Computed values

Task: estimate the PBEsol result for zinc-blende HfC (F-43m) (at 8 GPa).
Answer: cell volume per atom 14.9 Å³/atom

Task: estimate the PBEsol result for AlCo8Ta3 (No. 160).
Answer: magnetic moment 0.17 Bohr magnetons per atom

Q: What does vdW-DF-C09 give for LiScO2 (P63/mmc)?
A: The formation enthalpy is -3.10 eV/atom.

Task: estimate the r2SCAN result for Ga2YN3 (No. 63).
Answer: calculated direct gap E_g,dir 1.200 eV

Task: estimate the GLLB-SC result for Si (No. 217).
Answer: hole conductivity effective mass (directional harmonic mean) 0.434 m0
When Si (Fd-3m) is measured, the hole mass is 0.49 m_e (300 K).

Task: estimate the PBE+D3(BJ) result for InBP2 (P3m1).
Answer: ρ 4.942 g/cc, mean distance to the closest neighbouring atom 2.288 Å, a-axis length 3.277 Å, lattice parameter c 20.33 Å and mean distance between the In site and its first-shell neighbors 2.717 Å

Q: What does PET-OMat-S (machine-learned potential) give for TaHf5C4Si2 (P-3m1)?
A: The G_VRH is 117.8 GPa, the Young's modulus (Voigt–Reuss–Hill average) is 292.8 GPa, the elastic stiffness c11 is 330.3 GPa, the elastic stiffness c12 is 105.6 GPa, the elastic stiffness c13 is 123.3 GPa and the elastic stiffness c33 is 340.9 GPa.

Q: What does PBEsol give for Ge5C3 (No. 38) (at 15 GPa)?
A: The cell volume per atom is 13.0 Å³/atom.